Calculated properties

With rev-vdW-DF2, we obtain for IrCp(CO)2 adsorbed on Ir(211) precovered with 1.6 (Cp) per nm² (1.82 nm² cell) an adsorbate net charge from Bader charge analysis of -0.38 e, an adsorption-induced work function change of 0.21 eV and a largest harmonic frequency of the adsorbed species of 3138 1/cm.

With rev-vdW-DF2, we obtain for OOH adsorbed on (CH3)3CN-precovered Mo(110) with 2.9 (CH3)3CN per nm² (1.75 nm² of surface per periodic cell) (remark: an adsorbed state may be short-lived; only a state on top of the layer, and a chemisorbed one may have been missed) an adsorbate net charge from Bader charge analysis of -0.33 e, an adsorption-induced work function change of 0.38 eV and a largest harmonic frequency of the adsorbed species of 3510 1/cm.

With rev-vdW-DF2, we obtain for Ru(Me-amd)2(CO)2 adsorbed on Ru(10-15) precovered with 1.8 Me-amd per nm² (1.69 nm² cell, Me-amd: N,N'-dimethylacetamidinate) an adsorbate net charge from Bader charge analysis of -1.21 e, an adsorption-induced work function change of -0.23 eV and a largest harmonic frequency of the adsorbed species of 3084 1/cm.

Calculations on I adatom on Si-terminated tetragonal MoSi2(112) at an I precoverage of 5.6 nm⁻² (1.24 nm² of surface per periodic cell) with rev-vdW-DF2 (remark: the surface itself rearranges; the layer rearranges into a higher form than its reference, and a lower one may exist) yield an adsorbate net charge from Bader charge analysis of -0.29 e, an adsorption-induced work function change of -0.10 eV and a largest harmonic frequency of the adsorbed species of 144 1/cm.